IrPtCuAl (F-43m), Fe substituting for Pt, 1 in 8; DFT-r2SCAN; energy of substitution: 1.3 eV
orthorhombic LaS2, O substituting for S (OS) (site 2 of 3), sublattice concentration 1/32; GAM (remark: doubtful: it includes the strain energy of another functional's geometry); energy of substitution: -0.9 eV
tetragonal Al4HfNi2Zn (I4/mmm, No. 139), Ta substituting for Hf (TaHf), sublattice concentration 1/4; DFT-r2SCAN; energy of substitution: 0.4 eV
hexagonal OTi (P-62m, No. 189), Ni substituting for Ti (NiTi) (6-fold site), sublattice concentration 1/18; DFT-PBEsol; energy of substitution: 4.3 eV
monoclinic La3Se6Y2 (C2/m, No. 12), Te substituting for Se (TeSe) (next to 3 Y), sublattice concentration 1/18; PET-OMAD-S (machine-learned potential) (remark: doubtful: it includes the strain energy of another functional's geometry); energy of substitution: 0.8 eV
orthorhombic NbS6Se2W3 (Imm2, No. 44), Mo substituting for W (MoW) (next to 6 S), sublattice concentration 1/6; PET-OMat-S (machine-learned potential) (remark: doubtful: it includes the strain energy of another functional's geometry); energy of substitution: -0.1 eV
SnPtSe4 (C2/m), Bi substituting for Se (next to 2 Pt and 1 Sn), 1 in 24; rVV10; energy of substitution: 0.8 eV
Ru2Co (P-3m1), Pd substituting for Ru, 1 in 18; DFT-r2SCAN (remark: doubtful); energy of substitution: -0.1 eV
TaNb5As2P4 (P1), Zr substituting for Ta, 1 in 4; optB88-vdW (remark: doubtful: it includes the strain energy of another functional's geometry); energy of substitution: -0.6 eV
tetragonal AlLa9Sn2 (P4/mmm, No. 123), Pb substituting for Sn (PbSn), sublattice concentration 1/4; vdW-DF3-opt1 (remark: doubtful: it includes the strain energy of another functional's geometry); energy of substitution: 0.4 eV
SrCaSn2O6 (Pmn21), N substituting for O (site 4 of 4), 1 in 24; WC (remark: doubtful: it includes the strain energy of another functional's geometry); energy of substitution: 4.8 eV
monoclinic O5SrTiV (C2/c, No. 15), Ba substituting for Sr (Ba_Sr), sublattice concentration 1/4; DFT-PBEsol; energy of substitution: 0.2 eV
orthorhombic O8V2Zn3 (Cmce, No. 64), Hg substituting for Zn (Hg_Zn) (site 2 of 2), sublattice concentration 1/6; rev-vdW-DF2 (remark: doubtful: it includes the strain energy of another functional's geometry); energy of substitution: 3.1 eV
rhombohedral GaPd2RhSc4 (R-3m, No. 166), Cu substituting for Pd (CuPd), sublattice concentration 1/8; MACE-MPA-0 (machine-learned potential); energy of substitution: 1.1 eV
Zn2SiO4 (I-42d), Br substituting for O, 1 in 16; MACE-MPA-0+D3(BJ) (machine-learned potential); energy of substitution: 3.5 eV
Co2AlSi2 (P-3m1), Li substituting for Co, 1 in 12; r2SCAN-L (remark: doubtful: it includes the strain energy of another functional's geometry); energy of substitution: 1.3 eV
triclinic Cd3Hg3MgS7 (P1, No. 1), Al substituting for Hg (AlHg) (site 1 of 3), sublattice concentration 1/6; SCAN+rVV10 (remark: doubtful: it includes the strain energy of another functional's geometry); energy of substitution: -1.9 eV
tetragonal CmSe2 (P4/nmm, No. 129), Te substituting for Se (TeSe) (8-fold site), sublattice concentration 1/16; DFT-PBEsol; energy of substitution: 0.6 eV
orthorhombic MgGeN2 (Pna21), Cd substituting for Ge, 1 in 8; rSCAN (remark: doubtful: it includes the strain energy of another functional's geometry); energy of substitution: 5.5 eV
trigonal CoScZn (P31m, No. 157), Ir substituting for Co (IrCo) (next to 6 Sc and 3 Zn), sublattice concentration 1/9; DFT (LDA) (remark: doubtful: it includes the strain energy of another functional's geometry); energy of substitution: -1.0 eV
hexagonal SnTi2 (P6_3/mmc, No. 194), Pd substituting for Sn (PdSn), sublattice concentration 1/12; DFT-PBEsol; energy of substitution: 0.5 eV
monoclinic Ge5SnTe6 (Pm, No. 6), Al substituting for Ge (AlGe) (site 3 of 3), sublattice concentration 1/10; BLYP (remark: doubtful: it includes the strain energy of another functional's geometry); energy of substitution: -0.2 eV
Ga4P3As (P2221), Te substituting for As, 1 in 4; r2SCAN+D3(BJ) (remark: doubtful: it includes the strain energy of another functional's geometry); energy of substitution: 1.5 eV
Cr3Si-type AsV3, W substituting for vanadium (W_V), sublattice concentration 1/24; DFT-PBEsol (remark: doubtful); energy of substitution: 0.8 eV